compound	symmetry	functional	result
Na4La3CeSe8	No. 166	r²SCAN+rVV10	electrons per atom (filled shells, Se 4p) 4.8; band centre from the valence band top (filled shells, Se 4p) -2.66 eV
BaMg4Ga	Pmma	r²SCAN	electrons per atom (filled shells, Ba 5p) 6.0; band centre from the Fermi level (filled shells, Ba 5p) -14.03 eV; electrons per atom (filled shells, Ga 4s) 1.7; band centre from the Fermi level (filled shells, Ga 4s) -6.32 eV; electrons per atom (filled shells, Ga 4p) 3.9; band centre from the Fermi level (filled shells, Ga 4p) -2.18 eV
FeTiF6	No. 71	r²SCAN+U	electrons per atom (filled shells, Fe 3d) 6.1; band centre from the valence band top (filled shells, Fe 3d) -3.48 eV; electrons per atom (filled shells, Ti 3d) 1.7; band centre from the valence band top (filled shells, Ti 3d) -6.51 eV; electrons per atom (filled shells, F 2p) 5.6; band centre from the valence band top (filled shells, F 2p) -5.42 eV
HfTiTe3	No. 11	r²SCAN+rVV10	electrons per atom (filled shells, Hf 5d) 3.1; electrons per atom (filled shells, Ti 3d) 2.9; band centre from the Fermi level (filled shells, Ti 3d) -2.01 eV; electrons per atom (filled shells, Te 5s) 1.8; band centre from the Fermi level (filled shells, Te 5s) -11.86 eV; electrons per atom (filled shells, Te 5p) 4.4
La3Ni4Sn2	No. 12	r²SCAN	electrons per atom (filled shells, Sn 5s) 1.3; band centre from the Fermi level (filled shells, Sn 5s) -7.97 eV; electrons per atom (filled shells, Sn 5p) 3.0; band centre from the Fermi level (filled shells, Sn 5p) -2.75 eV
Cu3Te2Se	No. 44	r²SCAN	electrons per atom (filled shells, Se 4p) 4.8; band centre from the Fermi level (filled shells, Se 4p) -3.26 eV
Pd2Se3	C2/m	r²SCAN	electrons per atom (filled shells, Pd 4d) 8.9; band centre from the Fermi level (filled shells, Pd 4d) -3.32 eV; electrons per atom (filled shells, Se 4p) 4.3; band centre from the Fermi level (filled shells, Se 4p) -3.57 eV
Hf2ON2	No. 1	r²SCAN	electrons per atom (filled shells, Hf 5d) 1.9; band centre from the valence band top (filled shells, Hf 5d) -3.53 eV; electrons per atom (filled shells, O 2p) 4.9; band centre from the valence band top (filled shells, O 2p) -4.51 eV; electrons per atom (filled shells, N 2p) 4.2; band centre from the valence band top (filled shells, N 2p) -2.31 eV